Relaxed structures from a DFT study of interstitial H near the interface of amorphous SiO2 on β-Ga2O3(-201)

They can include metastable forms and reference structures, such as a clean host or a free molecule. Learned potentials proposed many of the starting structures, and made any amorphous part.

A periodic cell (Ga60HO156Si33, charge +1), relaxed in r2SCAN:
250
Lattice="10.5862 0 0 0.3246 10.5813 0 0 0 27.0751" pbc="T T T"
Ga 7.958 0.793 0.305
Ga 4.088 6.841 0.285
Ga 10.259 2.937 0.641
Ga 1.764 4.775 0.702
O 7.927 9.435 0.72
O 9.753 1.151 0.782
O 3.509 5.184 0.868
O 5.82 7.178 0.897
O 1.412 3.05 1.145
O 8.979 6.615 1.058
O 2.03 0.343 1.215
O 10.71 8.916 1.239
O 3.015 8.034 1.34
O 6.909 1.677 1.43
Ga 6.259 8.835 1.427
O 4.093 2.395 1.489
O 6.287 4.47 1.456
O 5.094 10.164 1.51
O 9.051 3.903 1.567
O 0.819 6.001 1.68
Ga 0.132 0.088 2.249
Ga 4.546 4.1 2.233
Ga 6.583 6.092 2.313
Ga 9.079 8.389 2.31
Ga 5.279 1.243 2.38
Ga 2.454 2.111 2.43
Ga 7.437 3.267 2.35
Ga 1.518 7.53 2.448
Ga 3.491 9.637 2.422
Ga 9.705 5.46 2.568
O 7.238 8.056 2.926
O 9.46 10.063 3.163
O 0.765 1.514 3.302
O 1.694 9.303 3.319
O 2.983 3.68 3.421
O 7.952 5.334 3.45
O 5.096 5.683 3.389
O 3.472 0.75 3.471
O 5.779 2.882 3.473
O 10.068 7.264 3.456
O 6.366 0.092 3.602
O 8.544 2.272 3.637
O 4.589 8.518 3.608
O 0.151 4.365 3.728
O 2.359 6.518 3.778
Ga 8.026 0.609 4.174
Ga 10.232 2.677 4.225
Ga 1.855 4.815 4.272
Ga 4.075 6.874 4.288
Ga 6.201 9.064 4.297
Ga 1.538 9.419 5.239
Ga 3.402 0.939 5.331
Ga 5.583 3.087 5.292
Ga 7.761 5.234 5.311
Ga 9.938 7.313 5.336
O 1.044 7.758 5.848
O 3.23 9.818 5.817
O 5.099 1.396 5.861
O 7.286 3.549 5.85
O 9.462 5.631 5.887
O 0.039 0.042 5.988
O 7.885 0.715 6.039
O 6.566 6.435 6.006
O 8.71 8.519 5.972
O 2.243 2.15 6.075
O 10.087 2.81 6.081
O 4.423 4.267 6.08
O 1.673 4.918 6.116
O 3.851 7.038 6.113
O 6.009 9.171 6.096
Ga 9.38 10.045 7.044
Ga 6.086 0.369 7.145
Ga 0.689 1.56 7.097
Ga 8.295 2.464 7.084
Ga 2.886 3.671 7.14
Ga 10.501 4.543 7.132
Ga 5.046 5.796 7.121
Ga 2.08 6.666 7.108
Ga 7.193 7.927 7.122
Ga 4.223 8.802 7.141
O 9.492 1.216 8.085
O 3.274 5.417 8.129
O 0.526 6.086 8.128
O 5.445 7.551 8.101
O 2.674 8.204 8.112
O 7.612 9.682 8.08
O 4.842 10.362 8.111
O 6.769 1.885 8.163
O 1.101 3.313 8.164
O 8.944 3.948 8.174
O 10.411 8.945 8.227
O 1.705 0.479 8.304
O 6.105 4.716 8.306
O 8.253 6.81 8.276
O 3.924 2.606 8.368
Ga 9.934 7.283 8.846
Ga 7.774 5.151 8.925
Ga 1.503 9.394 8.869
Ga 3.37 0.946 8.989
Ga 5.593 3.07 8.982
Ga 9.344 1.343 9.941
Ga 3.125 5.528 9.994
Ga 5.267 7.671 9.975
Ga 7.428 9.822 9.963
Ga 0.952 3.426 10.052
O 6.998 8.087 10.393
O 9.158 10.241 10.391
O 4.827 5.961 10.465
O 0.419 1.764 10.571
O 2.638 3.873 10.61
O 9.815 7.312 10.69
O 4.176 8.926 10.674
O 1.31 9.427 10.696
O 5.969 0.377 10.807
O 3.143 1.146 10.795
O 5.615 3.243 10.83
O 7.66 5.204 10.789
O 2.015 6.777 10.751
O 10.352 4.579 10.927
O 8.314 2.289 11.268
Ga 7.973 7.045 11.619
Ga 10.217 9.176 11.616
Ga 0.491 6.181 11.699
Ga 2.689 8.37 11.745
Ga 5.735 4.925 11.82
Ga 1.485 0.702 11.914
Ga 6.422 1.842 11.979
Ga 3.541 2.807 12.028
Ga 8.767 4.139 11.995
Ga 4.66 10.455 11.959
O 8.638 8.66 12.463
O 10.376 0.171 12.646
O 6.365 6.486 12.625
O 2.936 10.003 12.693
O 4.759 1.59 12.789
O 4.193 4.426 12.847
O 0.696 7.863 12.827
O 1.923 2.309 12.93
O 8.972 5.955 12.95
Ga 9.121 1.41 12.954
O 1.425 5.154 13.008
O 3.653 7.282 12.988
O 6.976 3.698 13.166
O 5.699 9.377 13.176
O 7.472 0.75 13.345
O 9.686 3.107 13.354
Ga 3.091 5.695 13.614
Ga 7.474 9.517 13.555
Ga 0.844 3.543 13.746
Ga 5.379 7.643 13.718
Si 8.412 6.58 14.43
Si 0.559 7.887 14.463
O 7.379 7.852 14.533
Si 6.984 3.873 14.828
O 0.873 9.384 14.939
O 1.667 6.857 15.05
O 9.778 7.232 15.048
O 7.794 5.257 15.166
O 4.809 7.241 15.395
O 7.654 2.553 15.51
O 5.494 3.978 15.492
O 0.736 4.194 15.455
O 9.246 0.392 15.598
O 3.14 5.156 15.655
Si 1.502 5.5 15.958
Si 0.48 10.448 16.084
O 1.131 1.158 16.268
Si 8.094 1.267 16.379
O 3.232 2.783 16.405
Si 4.176 4.087 16.402
Si 4.833 8.034 16.76
O 3.884 9.375 16.839
O 6.842 0.355 16.872
O 6.359 8.485 17.143
Si 2.101 2.014 17.274
O 0.944 5.956 17.375
O 0.508 9.57 17.432
O 8.897 1.716 17.699
O 4.478 4.562 17.929
O 4.23 7.134 17.988
Si 6.733 9.803 17.989
O 2.985 1.062 18.209
O 8.087 4.144 18.181
O 1.276 2.975 18.294
Si 3.793 10.123 18.288
O 9.128 6.435 18.699
Si 4.858 5.9 18.803
O 6.46 6.124 18.808
Si 10.749 6.284 18.758
O 5.35 10.155 18.818
Si 8.441 2.724 18.857
Si 0.99 9.219 18.937
O 7.984 9.541 19
Si 7.89 5.468 19.098
O 2.579 9.447 19.152
O 0.735 7.673 19.301
O 7.07 2.193 19.554
Si 0.613 3.453 19.704
O 0.524 5.066 19.742
O 10.544 10.112 19.834
O 9.709 2.829 19.851
Si 8.994 9.8 20.248
O 4.294 5.883 20.323
O 7.895 4.984 20.646
Si 6.938 1.555 21.047
O 1.43 3.048 21.018
O 8.088 0.439 21.115
O 5.479 0.901 21.287
O 9.095 8.547 21.281
O 3.313 10.288 21.731
Si 4.387 5.584 21.928
Si 7.297 4.35 22.016
O 7.333 2.732 22.081
Si 4.135 0.819 22.179
O 3.528 2.294 22.238
O 5.732 4.718 22.17
Si 2.322 3.342 22.326
O 3.022 4.799 22.343
O 0.889 8.786 22.518
Si 9.83 8.642 22.724
Si 2.17 9.766 22.816
O 4.519 6.875 22.913
O 8.262 4.909 23.184
O 1.206 0.564 23.341
O 9.297 9.998 23.471
O 9.322 7.345 23.558
O 4.562 0.478 23.704
O 1.405 3.108 23.677
O 3.065 9.149 24.014
Si 8.271 6.223 24.121
O 6.736 6.648 24.258
Si 0.931 1.733 24.392
Si 5.215 7.164 24.378
O 5.516 8.74 24.71
Si 4.387 9.867 24.652
O 9.951 1.541 24.8
Si 8.981 0.215 24.863
O 7.645 0.737 25.597
O 8.722 5.85 25.62
O 4.273 6.632 25.571
O 1.716 1.528 25.816
O 9.736 9.581 25.92
O 4.038 10.447 26.129
O 1.673 9.515 26.245
O 0.279 7.229 26.31
Si 2.231 0.229 26.653
O 10.709 4.645 26.713
Si 0.332 8.79 26.669
Si 9.806 6.062 26.771
H 8.159 9.05 26.927

A periodic cell (Ga60HO156Si33, net moment 1 μB), relaxed in r2SCAN:
250
Lattice="10.5862 0 0 0.3246 10.5813 0 0 0 27.0751" pbc="T T T"
Ga 4.137 6.836 0.318
Ga 8.008 0.605 0.386
H 8.067 6.109 0.409
Ga 10.309 2.841 0.619
Ga 1.82 4.735 0.73
O 8.954 6.383 0.704
O 9.818 1.062 0.849
O 3.551 5.178 0.906
O 5.877 7.164 0.929
O 8.067 9.408 0.954
O 2.101 0.34 1.218
O 1.435 3.032 1.206
O 10.75 8.838 1.244
O 3.036 8.008 1.339
O 6.962 1.675 1.407
Ga 6.38 8.852 1.356
O 4.136 2.393 1.489
O 9.115 3.874 1.514
O 6.332 4.538 1.498
O 5.143 10.13 1.506
O 0.736 6.001 1.554
Ga 0.208 0.09 2.298
Ga 5.34 1.224 2.348
Ga 7.478 3.264 2.31
Ga 4.588 4.083 2.257
Ga 1.456 7.549 2.362
Ga 9.017 8.608 2.415
Ga 3.532 9.616 2.407
Ga 2.511 2.095 2.458
Ga 6.528 6.138 2.479
Ga 9.729 5.41 2.551
O 7.204 8.009 3.017
O 1.71 9.31 3.305
O 9.581 10.119 3.34
O 0.836 1.513 3.361
O 3.023 3.669 3.446
O 7.986 5.311 3.446
O 9.995 7.267 3.354
O 3.52 0.739 3.472
O 5.81 2.889 3.466
O 5.047 5.668 3.468
O 6.397 0.1 3.619
O 8.569 2.311 3.643
O 4.549 8.534 3.647
O 0.18 4.364 3.722
O 2.296 6.509 3.704
Ga 8.032 0.663 4.213
Ga 10.268 2.673 4.236
Ga 1.88 4.803 4.277
Ga 3.99 6.903 4.278
Ga 6.183 9.071 4.298
Ga 1.532 9.436 5.223
Ga 3.411 0.944 5.325
Ga 5.589 3.092 5.282
Ga 7.784 5.222 5.32
Ga 9.931 7.322 5.273
O 1.035 7.762 5.814
O 3.216 9.836 5.839
O 5.104 1.408 5.878
O 7.288 3.548 5.872
O 9.482 5.645 5.879
O 0.051 0.05 6.022
O 6.58 6.423 6.018
O 8.72 8.521 5.975
O 7.885 0.736 6.074
O 2.256 2.155 6.091
O 10.098 2.822 6.093
O 4.432 4.261 6.096
O 1.684 4.925 6.118
O 3.827 7.038 6.111
O 5.999 9.181 6.108
Ga 9.388 10.045 7.043
Ga 0.7 1.567 7.105
Ga 8.299 2.468 7.105
Ga 2.896 3.674 7.146
Ga 10.509 4.551 7.129
Ga 5.048 5.798 7.108
Ga 2.074 6.678 7.101
Ga 7.196 7.93 7.107
Ga 4.222 8.814 7.139
Ga 6.088 0.375 7.155
O 9.5 1.226 8.1
O 3.274 5.424 8.132
O 0.532 6.092 8.136
O 5.437 7.551 8.097
O 2.671 8.211 8.116
O 7.615 9.681 8.087
O 4.848 10.364 8.135
O 6.776 1.884 8.199
O 1.106 3.323 8.175
O 8.951 3.96 8.184
O 10.409 8.955 8.246
O 1.704 0.496 8.336
O 6.097 4.727 8.326
O 8.245 6.82 8.289
O 3.921 2.617 8.394
Ga 9.932 7.287 8.839
Ga 7.771 5.158 8.925
Ga 1.504 9.403 8.87
Ga 3.376 0.952 8.999
Ga 5.596 3.076 8.99
Ga 9.338 1.354 9.943
Ga 3.122 5.532 9.986
Ga 5.262 7.678 9.963
Ga 7.421 9.83 9.959
Ga 0.949 3.431 10.053
O 6.986 8.098 10.41
O 9.146 10.256 10.415
O 4.817 5.975 10.482
O 0.408 1.777 10.601
O 2.629 3.886 10.632
O 9.809 7.316 10.692
O 4.177 8.931 10.683
O 1.308 9.434 10.704
O 5.967 0.375 10.83
O 3.143 1.156 10.811
O 5.603 3.246 10.846
O 7.652 5.208 10.798
O 2.016 6.78 10.76
O 10.348 4.582 10.94
O 8.306 2.297 11.282
Ga 7.973 7.048 11.616
Ga 10.212 9.181 11.615
Ga 0.488 6.187 11.693
Ga 2.685 8.378 11.74
Ga 5.734 4.932 11.817
Ga 1.482 0.706 11.92
Ga 6.415 1.846 11.991
Ga 3.543 2.807 12.028
Ga 8.764 4.144 12.001
Ga 4.658 10.46 11.966
O 8.641 8.656 12.477
O 6.366 6.485 12.64
O 10.375 0.17 12.661
O 2.933 10.005 12.701
O 4.756 1.593 12.808
O 0.69 7.861 12.829
Ga 9.118 1.413 12.938
O 1.928 2.31 12.948
O 4.199 4.425 12.859
O 1.414 5.162 13.02
O 8.965 5.958 12.959
O 3.644 7.291 12.992
O 6.971 3.703 13.181
O 5.692 9.384 13.194
O 7.472 0.754 13.362
O 9.68 3.108 13.365
Ga 3.089 5.695 13.591
Ga 7.472 9.521 13.555
Ga 0.838 3.544 13.745
Ga 5.373 7.646 13.711
Si 8.405 6.586 14.432
Si 0.554 7.886 14.461
O 7.374 7.858 14.545
Si 6.982 3.878 14.836
O 0.877 9.385 14.932
O 1.663 6.866 15.059
O 9.774 7.235 15.055
O 7.788 5.265 15.179
O 4.796 7.239 15.388
O 7.657 2.559 15.518
O 5.496 3.973 15.517
O 0.729 4.196 15.46
O 9.239 0.377 15.595
O 3.135 5.151 15.648
Si 1.502 5.501 15.95
Si 0.475 10.442 16.075
O 1.116 1.159 16.278
Si 8.089 1.259 16.364
O 3.221 2.777 16.412
Si 4.162 4.085 16.401
Si 4.813 8.041 16.743
O 3.872 9.389 16.824
O 6.827 0.357 16.852
O 6.339 8.489 17.128
Si 2.087 2.016 17.28
O 0.966 5.952 17.38
O 0.508 9.552 17.415
O 8.893 1.687 17.695
O 4.435 4.566 17.933
O 4.199 7.149 17.974
Si 6.721 9.806 17.968
O 8.091 4.129 18.091
O 2.965 1.06 18.22
O 1.268 2.979 18.306
Si 3.782 10.123 18.279
O 9.117 6.427 18.631
O 6.443 6.125 18.699
Si 10.738 6.284 18.738
Si 8.429 2.728 18.819
Si 4.84 5.915 18.776
O 5.341 10.157 18.804
Si 0.982 9.215 18.923
Si 7.868 5.461 18.989
O 7.978 9.536 18.969
O 2.573 9.43 19.14
O 0.704 7.676 19.298
O 7.045 2.215 19.508
Si 0.592 3.463 19.708
O 0.496 5.076 19.74
O 9.683 2.845 19.83
O 10.541 10.129 19.803
Si 8.99 9.816 20.212
O 4.318 5.924 20.313
O 7.829 4.959 20.524
Si 6.923 1.569 21
O 1.394 3.065 21.035
O 8.078 0.462 21.059
O 5.464 0.921 21.243
O 9.091 8.584 21.263
O 3.299 10.317 21.702
Si 7.275 4.349 21.916
Si 4.392 5.585 21.914
O 7.34 2.737 22.03
O 5.711 4.677 22.118
Si 4.129 0.836 22.152
O 3.527 2.315 22.212
Si 2.315 3.356 22.327
O 3.012 4.819 22.312
O 0.88 8.836 22.496
Si 9.82 8.712 22.711
Si 2.171 9.796 22.807
O 4.589 6.841 22.928
O 8.265 4.981 23.006
O 1.229 0.594 23.349
O 9.316 7.4 23.518
O 9.281 10.057 23.459
O 4.577 0.475 23.662
O 1.434 3.123 23.697
Si 8.32 6.218 24.028
O 3.082 9.153 23.977
Si 0.941 1.749 24.417
O 6.799 6.606 24.359
Si 5.271 7.144 24.401
Si 4.412 9.861 24.619
O 5.544 8.734 24.653
O 9.957 1.577 24.793
Si 8.999 0.231 24.89
O 8.962 5.646 25.38
O 4.33 6.627 25.594
O 7.686 0.723 25.665
O 1.722 1.505 25.835
O 9.862 9.614 25.873
O 4.079 10.455 26.09
O 0.368 7.226 26.209
O 1.757 9.462 26.288
Si 10.038 5.929 26.524
O 0.333 4.545 26.574
Si 2.276 0.206 26.659
Si 0.371 8.778 26.668

A periodic cell (Ga60HO156Si33, charge -1), relaxed in r2SCAN:
250
Lattice="10.5862 0 0 0.3246 10.5813 0 0 0 27.0751" pbc="T T T"
Ga 4.093 6.902 0.322
Ga 8.006 0.618 0.419
Ga 10.396 2.778 0.61
Ga 1.906 4.685 0.697
O 9.239 6.089 0.714
O 9.854 1.005 0.808
O 3.626 5.182 0.829
O 5.768 7.301 0.935
O 8.007 9.473 0.987
O 2.105 0.302 1.22
O 1.52 2.971 1.167
O 10.747 8.772 1.248
O 6.987 1.706 1.444
O 6.368 4.515 1.438
O 3.001 8.043 1.376
O 4.144 2.445 1.532
Ga 6.355 8.906 1.49
O 9.218 3.678 1.604
O 5.121 10.203 1.598
O 0.991 5.871 1.737
H 8.023 7.121 1.753
Ga 4.641 4.168 2.249
Ga 6.713 6.173 2.237
Ga 0.14 0.047 2.308
Ga 5.357 1.304 2.35
Ga 7.514 3.31 2.344
Ga 9.772 5.395 2.386
Ga 1.437 7.547 2.404
Ga 8.885 8.462 2.413
Ga 3.482 9.663 2.416
Ga 2.517 2.144 2.51
O 0.773 1.53 3.328
O 5.165 5.79 3.346
O 7.059 8.29 3.26
O 1.655 9.35 3.332
O 9.501 10.062 3.307
O 3.016 3.759 3.44
O 8.023 5.211 3.416
O 10.055 7.258 3.388
O 3.441 0.798 3.532
O 5.8 2.994 3.484
O 8.522 2.308 3.732
O 6.278 0.332 3.763
O 0.136 4.413 3.767
O 2.334 6.617 3.822
O 4.399 8.668 3.763
Ga 8.021 0.634 4.204
Ga 10.235 2.713 4.2
Ga 1.842 4.896 4.22
Ga 4.083 6.926 4.244
Ga 6.014 9.292 4.357
Ga 1.539 9.449 5.225
Ga 5.592 3.103 5.288
Ga 7.782 5.226 5.252
Ga 9.94 7.32 5.26
Ga 3.387 0.981 5.363
O 7.268 3.585 5.919
O 9.445 5.677 5.923
O 1.012 7.808 5.877
O 3.182 9.892 5.927
O 0.05 0.062 6.035
O 5.062 1.459 5.964
O 6.603 6.42 6.037
O 8.745 8.516 6.023
O 7.879 0.729 6.091
O 2.234 2.192 6.113
O 10.087 2.84 6.094
O 4.436 4.285 6.1
O 1.675 4.958 6.107
O 3.865 7.062 6.111
O 5.974 9.234 6.175
Ga 9.39 10.052 7.042
Ga 0.683 1.59 7.097
Ga 8.303 2.482 7.084
Ga 2.887 3.714 7.124
Ga 10.504 4.572 7.107
Ga 5.062 5.819 7.092
Ga 2.083 6.694 7.072
Ga 7.207 7.937 7.087
Ga 6.085 0.392 7.186
Ga 4.226 8.83 7.158
O 9.496 1.243 8.103
O 3.27 5.445 8.127
O 0.539 6.106 8.144
O 5.449 7.566 8.111
O 2.679 8.214 8.14
O 7.617 9.694 8.11
O 6.785 1.9 8.225
O 1.095 3.349 8.177
O 8.956 3.965 8.203
O 4.845 10.383 8.193
O 8.232 6.85 8.328
O 10.399 8.99 8.288
O 1.681 0.53 8.36
O 3.9 2.658 8.411
O 6.081 4.755 8.351
Ga 9.934 7.302 8.824
Ga 7.771 5.169 8.906
Ga 1.51 9.419 8.863
Ga 3.36 0.988 8.994
Ga 5.588 3.094 8.978
Ga 9.331 1.372 9.931
Ga 0.938 3.451 10.039
Ga 3.113 5.551 9.969
Ga 5.261 7.694 9.961
Ga 7.414 9.846 9.963
O 6.972 8.126 10.449
O 9.13 10.289 10.448
O 4.799 5.999 10.497
O 0.388 1.806 10.616
O 2.61 3.914 10.64
O 9.809 7.332 10.69
O 4.18 8.941 10.703
O 1.311 9.453 10.707
O 5.964 0.386 10.85
O 3.133 1.177 10.814
O 5.588 3.257 10.845
O 7.644 5.218 10.794
O 2.018 6.795 10.769
O 10.343 4.599 10.943
O 8.296 2.316 11.274
Ga 7.976 7.054 11.609
Ga 10.212 9.193 11.608
Ga 0.486 6.202 11.685
Ga 2.684 8.393 11.744
Ga 5.728 4.946 11.802
Ga 1.478 0.718 11.913
Ga 6.405 1.866 11.995
Ga 3.537 2.818 12.014
Ga 8.759 4.156 11.988
Ga 4.656 10.471 11.968
O 8.654 8.656 12.492
O 6.367 6.485 12.649
O 10.377 0.18 12.666
O 2.93 10.021 12.706
O 4.747 1.606 12.813
O 0.688 7.866 12.829
Ga 9.113 1.423 12.908
O 1.924 2.322 12.949
O 4.198 4.432 12.857
O 1.403 5.178 13.024
O 8.957 5.96 12.957
O 3.637 7.306 13.007
O 6.96 3.697 13.182
O 5.687 9.396 13.209
O 7.473 0.764 13.358
O 9.669 3.117 13.356
Ga 7.47 9.529 13.544
Ga 3.086 5.699 13.574
Ga 0.827 3.553 13.731
Ga 5.373 7.651 13.713
Si 8.392 6.588 14.425
Si 0.543 7.887 14.458
O 7.369 7.865 14.547
Si 6.971 3.875 14.833
O 0.862 9.389 14.925
O 1.654 6.876 15.069
O 9.764 7.23 15.052
O 7.773 5.266 15.174
O 4.8 7.235 15.392
O 7.647 2.556 15.519
O 5.484 3.963 15.519
O 0.716 4.198 15.451
O 9.22 0.365 15.601
O 3.125 5.147 15.635
Si 1.493 5.501 15.941
Si 0.458 10.438 16.073
O 1.095 1.157 16.282
Si 8.071 1.252 16.364
O 3.2 2.776 16.416
Si 4.145 4.081 16.395
Si 4.808 8.039 16.745
O 3.871 9.389 16.822
O 6.804 0.355 16.851
O 6.332 8.486 17.142
Si 2.067 2.012 17.285
O 0.965 5.936 17.38
O 0.502 9.537 17.405
O 8.867 1.669 17.702
O 4.411 4.564 17.927
O 4.182 7.148 17.971
Si 6.711 9.807 17.976
O 8.048 4.099 18.063
O 2.947 1.052 18.219
O 1.249 2.969 18.315
Si 3.771 10.117 18.28
O 9.1 6.397 18.596
O 6.424 6.12 18.667
Si 10.721 6.269 18.727
Si 8.393 2.713 18.82
Si 4.821 5.911 18.772
O 5.328 10.159 18.81
Si 0.973 9.203 18.914
Si 7.842 5.439 18.955
O 7.971 9.543 18.974
O 2.563 9.412 19.13
O 0.676 7.665 19.285
O 7.017 2.193 19.521
Si 0.565 3.456 19.716
O 0.475 5.069 19.738
O 9.653 2.847 19.821
O 10.541 10.127 19.787
Si 8.994 9.816 20.214
O 4.308 5.919 20.307
O 7.794 4.924 20.479
Si 6.928 1.551 21.023
O 1.349 3.059 21.049
O 8.105 0.47 21.057
O 5.493 0.867 21.303
O 9.095 8.588 21.261
O 3.323 10.268 21.696
Si 7.26 4.337 21.891
Si 4.386 5.556 21.91
O 7.358 2.729 22.033
O 3.522 2.292 22.12
O 5.684 4.612 22.071
Si 4.121 0.811 22.166
Si 2.311 3.325 22.32
O 3.002 4.793 22.297
O 0.884 8.81 22.474
Si 9.823 8.71 22.719
Si 2.18 9.758 22.801
O 8.24 5.021 22.937
O 4.627 6.79 22.926
O 1.248 0.57 23.314
O 9.291 7.412 23.509
O 9.319 10.066 23.466
O 4.485 0.513 23.712
O 1.476 3.072 23.707
Si 8.338 6.197 24.031
O 3.08 9.11 23.971
Si 1.004 1.689 24.435
O 6.819 6.561 24.417
Si 5.303 7.139 24.402
O 5.592 8.743 24.511
Si 4.413 9.817 24.616
Si 9.042 0.168 24.942
O 10.04 1.496 24.872
O 9.096 5.536 25.258
O 4.309 6.726 25.584
O 7.738 0.719 25.684
O 1.843 1.433 25.809
O 9.835 9.483 25.868
O 4.101 10.297 26.131
O 0.456 7.125 26.191
O 1.719 9.43 26.274
O 0.444 4.438 26.54
Si 10.085 5.81 26.485
Si 2.295 0.118 26.677
Si 0.369 8.668 26.677
